DFT results

| compound | symmetry | method | formation energy [eV per atom] |
|---|---|---|---|
| HfZr7 | Immm | DFT (r2SCAN) | 0.03 |
| Ba2ZnSi2O7 | C2/c | r²SCAN+U | -3.08 |